We ran r²SCAN on NiCuCaTe3 in P3m1 (remark: the magnetic order is undecided) and found that its largest local moment is 1.15 μ_B, its magnetization is 0.00 T, its modulus of the electron spin polarization P(EF) is 0.00 % and its ferromagnetic stabilization energy relative to the lowest competing magnetic order is -3 meV per magnetic atom.
When SnCa4O5 in P-3m1 is calculated with r²SCAN, the E_form is -2.65 eV atom⁻¹.
When Pt3NiCoMo2 in Cm is calculated with r²SCAN, the mean atomic volume is 14.0 A^3/atom.
We ran r²SCAN on Sn2WV in P-3m1 (remark: the magnetic order is undecided) and found that its largest local moment is 1.47 μ_B, its magnetization is 0.01 T and its modulus of the electron spin polarization P(EF) is 9 %.
When ZnCuMnP2 in P4_2/nmc is calculated with r²SCAN+rVV10, the mean atomic volume is 16.7 A^3/atom.
When Li4CaSeI4 in P3m1 is calculated with HSE, the calculated energy band gap is 4.56 eV.
When Ti5Fe2GeC5 in P4/mmm is calculated with GGA-PBEsol, the modulus of elasticity in shear is 151 GPa and the elastic modulus (E) is 372 GPa.
We ran r²SCAN+rVV10 on InLiSe2 in Pmc2_1 and found that its crystal density is 4.50 g/cc, its decomposition energy ΔEd (compound minus competing phases) is -53 meV per atom and its E_coh is 3.44 eV atom⁻¹. When InLiSe2 (orthorhombic, Pna21) is measured, the density is 4.47 g/cm³.
When CoSi9 in P-3m1 is calculated with r²SCAN, the magnetic moment is 0.00 μ_B/atom.
When CrVO4-type AlPO4 is calculated with r²SCAN, the crystal density is 3.49 g/cc, the decomposition energy ΔEd (compound minus competing phases) is 55 meV per atom and the E_coh is 5.86 eV atom⁻¹. In experiments on AlPO4 (berlinite (α-quartz type), P3121), the density is 2.618 g/cm³ (298 K, X-ray diffraction).
We ran r²SCAN on Al4Ge3 in P-4m2 and found that its E_form is 0.01 eV atom⁻¹.
We ran r²SCAN on Co9MnZrTm5Si2 in P3m1 (remark: 4f moments left out) and found that its largest local moment is 2.75 μ_B, its magnetization is 0.41 T, its modulus of the electron spin polarization P(EF) is 5 % and its ferromagnetic stabilization energy relative to the lowest competing magnetic order is 8 meV per magnetic atom.
When LaCs2F5 in Pnma is calculated with r²SCAN, the crystal density is 4.76 g/cc, the decomposition energy ΔEd (compound minus competing phases) is -6 meV per atom and the E_coh is 4.92 eV atom⁻¹.
When GeMoO4 in P-1 is calculated with r²SCAN, the mean atomic volume is 10.2 A^3/atom.
We ran r²SCAN on MgSi3 in P-3 and found that its magnetic moment is 0.00 μ_B/atom.
We ran r²SCAN+rVV10 on the (103) surface plane of Cd3BeAu4 in I4/mmm (remark: perhaps lowered by a distortion) and found that its specific surface energy is 0.76 J m-2.